Calculated properties

| Compound | Space group | Method | Result |
|---|---|---|---|
| BeCd6Te7 | R3, #146 | r2SCAN | mean electron effective mass 0.11 m_e |
| FeHfPtSi2 | I-4m2, #119 | LDA | density of states within about 0.2 eV of the Fermi level 0.435 states/eV per atom |